[B3LYP-D4/C-PCM] the third transition state in the aqueous cleavage of the B-N bond of B(NH2)2-NHB(NH2)2 (a cluster model of boron nitride) by H3PO4, 3 further explicit waters, etchant at 1 mol/L, associative path; at this point: H transfer: B-N distance (bond to the leaving group) = 1.587 Å, magnitude of the imaginary frequency = 659 cm-1
[ωB97X-D3(BJ)] an intermediate of the gas-phase ligand exchange Co(Me-amd)2 + BH3 → CoH(Me-amd) + BH2N(C(CH3)(NCH3))(CH3), quartet, with both the old and the new bonds; Me-amd: N,N'-dimethylacetamidinate: B-N distance (bond that the reaction forms) = 1.54 Å, B-N Mayer bond order (bond that the reaction forms) = 0.87
[B3LYP-D4/C-PCM] the first intermediate in the aqueous cleavage of the B-N bond of B(NH2)(OH)-NHB(NH2)2 (a cluster model of boron nitride) by H3PO4, 3 further explicit waters, etchant at 1 mol/L, associative path; at this point: adduct: B-N distance (bond to the leaving group) = 1.510 Å